DFT results

| compound | case | method | remark | ⁶⁷Zn quadrupolar coupling constant C_Q [MHz] |
|---|---|---|---|---|
| non-crystalline In-Zn oxide of metal composition In:Zn = 1:5 | Zn atom (bonded to 5 O; to 4 O without the defect; 2.73 Å from the defect) at interstitial H (charge -1; as H on metal; nearest metals Zn at 1.7 Å, Zn at 1.9 Å, In at 2.5 Å, Zn at 2.6 Å and Zn at 2.7 Å) | HSE06 on r²SCAN geometries | such values missed their lab check; a learned potential made the glass; usually not the lowest form at this charge | 24.4 |